HgSO₄ in Pmn2₁, orthorhombic was studied in r²SCAN+SOC, where its valence spin splitting equals 37 meV and its conduction spin splitting equals 0.00 meV.
Eu₂SrK₃O₆ in C2/m, monoclinic was studied in r2SCAN, where its volume equals 17.2 Å³/atom.